Q: What does revPBE+D3(BJ) give for the (11-20) surface of Al5As4Sb (R3m) (4.1 Å film) (remark: doubtful: it includes the strain energy of another functional's geometry)?
A: The γ_surf is 0.86 J/m^2.

Q: What does GGA-PBEsol give for a (110)-oriented surface of CdPdO2 (No. 53) (5.3 Å slab)?
A: The γ_surf is 1.23 J/m^2.

Q: What does GGA-PBE give for a (010)-oriented surface of Ga2AlNAs2 (No. 44) (5.7 Å slab)?
A: The γ_surf is 0.61 J/m^2.

Task: estimate the PW91 result for the (10-11) surface of Ba2N (R-3m) (16.8 Å film) (remark: doubtful: it includes the strain energy of another functional's geometry).
Answer: γ_surf 0.22 J/m^2

Task: estimate the MACE-MPA-0 (machine-learned potential) result for a (010)-oriented surface of orthorhombic WP2 (22.4 Å slab).
Answer: γ_surf 1.20 J/m^2

Task: estimate the PET-OMat-S (machine-learned potential) result for a (010)-oriented surface of Fe3CoPdNi (No. 8) (5.4 Å slab).
Answer: γ_surf 2.18 J/m^2

Task: estimate the r²SCAN result for the (010) surface of Al4As3Sb (Cm) (10.3 Å film).
Answer: γ_surf 0.76 J/m^2

Q: What does MEAM (force field) give for a (010)-oriented surface of FeCoNi (No. 44) (7.0 Å slab)?
A: The γ_surf is 2.22 J/m^2.